Calculated properties

- a-InGaO (In:Ga = 1:2), Ga atom (bonded to 4 O; 3.42 Å from the defect) at an O vacancy (charge +2; the missing O was bonded to 2 In and 1 Ga; nearest metals Ga at 2.0 Å, In at 2.1 Å, In at 2.5 Å, In at 3.0 Å and In at 3.2 Å): HSE06 on r²SCAN geometries (remark: such values missed their lab check; a learned potential made the glass; the sign means little, as η is near 1) quadrupole interaction constant C_Q of the ⁷¹Ga nucleus -15.5 MHz